First-principles data

reduced-density amorphous InGaZnO4 (ρ = 4.75 g cm⁻³), O atom (bonded to 2 In and 1 Ga; 3.11 Å from the defect) at interstitial H (charge +1; as a hydroxyl; nearest metals Ga at 2.5 Å, Ga at 2.5 Å, Zn at 2.6 Å, In at 2.9 Å and In at 3.2 Å); LAK on r2SCAN geometries (remark: such values missed their lab check; a learned potential made the glass; the structure isn't a minimum in HSE06); NQCC C_Q for ¹⁷O 4.47 MHz
the second transition state in the aqueous oxidation of the Si-Si bond of Si(OH)3-SiH3 (a cluster model of silicon) by H2O2, 1 further explicit water, etchant at 1 mol/L, multistep oxidation; at this point: Si-O forms, Si-Si breaks, O-O breaks and H transfer; ωB97M-V/SMD//B3LYP-D4; Wiberg bond index (WBI) for the Si-Si bond to the departing group 0.65; net atomic charge of the silicon centre from intrinsic atomic orbitals 1.62 e; charge of the departing Si atom in the intrinsic atomic orbital basis 0.30 e